First-principles data

Formula; System; Method; Remark; Areal density of contacts from the film's Hf to the electrode's Nb [per nm²]; Shortest length of contacts from the film's Hf to the electrode's Nb [Å]; Mean length of contacts from the film's Hf to the electrode's Nb [Å]
MFM capacitor at 0 V (ferroelectric: Pca21 Hf0.5Zr0.5O2 (001), both electrodes: Nb (001)); 8 cation planes thick, ordered alloy, bcc Nb strained to fit the film, abrupt single-domain model, polarization counted from cubic fluorite, at the interface that the polarization points away from; r2SCAN+rVV10; not checked against measurements; 11.4; 3.17; 3.63